Crystal & Space group & Case & Theory & Result \\
\hline
ScPd$_5$S & P4/mmm, no. 123 & neutral native S interstitial (S$_\text{i}$), supercell of 28 atoms & r2SCAN & electronic density of states near the Fermi level (within about 0.4 eV) 0.404 states/eV per atom \\
NpAu2Si2 & I4/mmm & - & r2SCAN & electronic density of states near the Fermi level (within about 0.2 eV) 0.270 states/eV per atom; spin polarization near E$_F$ 21.55 %; highest spin moment of any atom 3.862 μ_B \\